Computed values

Within ωB97M-V//ωB97X-D3(BJ), the gas-phase reaction Ga(CH3)(NH2)2 + NH3 → Ga(NH2)3 + CH4 is found to have an Eckart transmission coefficient for the highest-energy transition state at 100 °C of 9.1, an Eckart transmission coefficient for the highest-energy transition state at 200 °C of 3.2, an Eckart transmission coefficient for the highest-energy transition state at 300 °C of 2.1 and an Eckart transmission coefficient for the highest-energy transition state at 400 °C of 1.7.

the gas-phase reaction WO(NH2)2F2 + NH3 → WO(NH2)3F + HF was studied in ωB97M-V//ωB97X-D3(BJ), where its Eckart transmission coefficient for the highest-energy transition state at 100 °C equals 1, its Eckart transmission coefficient for the highest-energy transition state at 200 °C equals 1, its Eckart transmission coefficient for the highest-energy transition state at 300 °C equals 1 and its Eckart transmission coefficient for the highest-energy transition state at 400 °C equals 1.

the gas-phase reaction WCl5 + cyclo[OSiH2OSiH2OSiH2OSiH2] → W(OSiH2OSiH2OSiH2OSiH2Cl)Cl4 (second reactant: a molecular model of a siloxane ring of four Si; surface modeled: silica) was studied in ωB97M-V//ωB97X-D3(BJ) (ωB97X-V for some structures), where its Eckart transmission coefficient for the highest-energy transition state at 100 °C equals 1, its Eckart transmission coefficient for the highest-energy transition state at 200 °C equals 1, its Eckart transmission coefficient for the highest-energy transition state at 300 °C equals 1 and its Eckart transmission coefficient for the highest-energy transition state at 400 °C equals 1.

the gas-phase insertion Pt(MeCp)(CH3)3 + GeH2 → Pt(GeH2CH3)(MeCp)(CH3)2 was studied in ωB97M-V//ωB97X-D3(BJ), where its Eckart transmission coefficient for the highest-energy transition state at 100 °C equals 1, its Eckart transmission coefficient for the highest-energy transition state at 200 °C equals 1, its Eckart transmission coefficient for the highest-energy transition state at 300 °C equals 1 and its Eckart transmission coefficient for the highest-energy transition state at 400 °C equals 1.